Simulation summary

crystal; space group; functional; E_f [eV atom⁻¹]
MgGe2As2S2; P-3m1; r²SCAN+rVV10; -0.60
RhAuBi2; P-3m1; r²SCAN; -0.11
ZnBeTe2; I-42d; r²SCAN+rVV10; -0.49
NaCa2ScO4; Cmmm; r²SCAN+rVV10; -3.21